Simulation summary

monoclinic AgCd$_2$GaSe$_3$S (space group Cm); HSE06 (remark: doubtful: it includes the strain energy of another functional's geometry); energy of mixing ΔE$_{mix}$ (reference states: AgCd$_2$GaS$_4$ and AgCd$_2$GaSe$_4$, both in space group I-42m) 3.140 meV/atom
monoclinic AgCd$_2$GaSeS$_3$ (space group Cm); LDA (remark: doubtful: it includes the strain energy of another functional's geometry); energy of mixing ΔE$_{mix}$ (reference states: AgCd$_2$GaS$_4$ and AgCd$_2$GaSe$_4$, both in space group I-42m) 3.115 meV/atom